Computed values

Task: estimate the r²SCAN+rVV10 result for host Hf-O bond close to the interface of an amorphous HfO2 film on amorphous InGaZn4O7 (1.7 Å into the amorphous HfO2 from interface 2, total charge 0, reaction: among the atoms of Hf-O + HF, a step that breaks In-F, Zn-F, Hf-O, Hf-O and O-H and forms Zn-O, O-H, Hf-F and Hf-F) (remark: one path at one site in one model; may include a change elsewhere in the stack; not checked against measurements).
Answer: energy of the initial state relative to the neutral site alone and HF in the gas -0.80 eV and energy of the final state relative to the neutral site alone and HF in the gas 0.17 eV

Q: What does transition-state theory on r²SCAN+rVV10 give for the reaction HfCl4 → HfCl3* + Cl* at a full inhibitor layer of butanethiol (bound by BuSH → C4H9S* + ½ H2; 6.1 per nm²) on bare Cu(111) (1.48 nm² cell, gas at 10 Pa) (remark: not checked against measurements; a higher saddle may lie on the way; an inhibitor lifts off the surface, over an unknown barrier; includes a rearrangement of the surface; the inhibitors move aside, over an unknown barrier; with estimated vibrations)?
A: The Arrhenius activation energy of the reaction from the adsorbed state (250 °C) is 2.14 eV, the log10 of the prefactor of the reaction from the adsorbed state in s⁻¹ (250 °C) is 12.7, the log10 of the rate constant of the reaction from the adsorbed state in s⁻¹ (250 °C) is -7.9 and the log10 of the reaction probability per collision (250 °C) is -22.6.